DFT results

At the rVV10 level, AsSI (space group C2/m, monoclinic) (remark: doubtful) shows an electron effective mass m* of 0.23 m₀.
At the PBEsol level, BaSrScTaO6 (space group Cm, monoclinic) shows an electron effective mass m* of 0.64 m₀.